Hf₂SnS₂Se₄ (C2) by BEEF-vdW => atomic volume 27.5 Å^3/atom
MgCdHgS3 (Cm) by PBEsol => atomic volume 24.1 Å^3/atom
HfScP₂ (R3̄m) by PBEsol => atomic volume 17.7 Å^3/atom
ordered TaPTe₀.₇₅Se₀.₂₅ (C2) by PBEsol (remark: doubtful: it relaxed to a cell whose proportions differ from the given one's by over 8%) => atomic volume 18.6 Å^3/atom